First-principles data

1. Sb₂STe₂ (#166): r²SCAN+D3(BJ) volume per atom 29.8 Å³/atom